at 1064 nm, PBEsol carried to HSE06's gap by Miller's rule run on Rb₃Ta(O₂)₄ (I4̄2m, No. 121), wavelength: 1064 finished: maximum phase-matched d_eff at 1064 nm = 0.00 pm/V, NLO FOM d²/n³ (phase-matched, 1064 nm) = 0.00 pm²/V², powder d_eff (λ = 1064 nm) = 0.24 pm/V, largest nonlinear optical coefficient d at 1064 nm with all waves polarised in the same direction = 0.33 pm/V